DFT results

Crystal, Symmetry, System, Theory, Work function [eV]
Mg₂Zr₃N₅(103̄), C2/m, -, r2SCAN, 2.29
SrThSbS, P4/nmm, (110) surface, r2SCAN+rVV10, 2.88